First-principles data

Calculations on Ba2LaTaO6 (space group C2/m) with G0W0 with spin-orbit coupling yield a calculated band gap of 5.54 eV.
With HSE06, we obtain for PrAlO3 (praseodymium aluminate) (space group R-3c) (remark: 4f levels left out) a calculated band gap of 5.44 eV.
With r2SCAN+U, we obtain for Co(VO)2(PO4)2 (space group P2_1/c) a calculated band gap of 1.77 eV.
Calculations on Ti4S (space group P2/c) with r2SCAN yield a calculated band gap of 0.00 eV.